Calculated properties

| Formula | Space group | Theory | ε∞ (r2SCAN) |
|---|---|---|---|
| sulvanite copper niobium sulfide | P-43m | r²SCAN, on the structure from r²SCAN+rVV10 | 6.29 |
| ZnB2S4 | I-4 | r²SCAN, on the structure from r²SCANh | 6.11 |
| CaCdSi2O4(OH)4 | P1 | r²SCAN, on the structure from r²SCAN+rVV10 | 2.95 |
| CuAlSi2As4 | I-4 | r²SCAN, on the structure from HSEsol | 11.81 |
| LaBiS3 (lanthanum bismuth sulfide) | Pnma | r²SCAN, on the structure from HSE06+D3 | 9.68 |
| Pt3BrCl5 | P1 | r²SCAN, on the structure from r²SCAN+rVV10 | 5.49 |
| LiAl(CN2)2 | C2/c | r²SCAN, on the structure from r²SCAN+rVV10 | 3.48 |
| Hf2N2S | P-3m1 | r²SCAN, on the structure from HSE06 | 7.92 |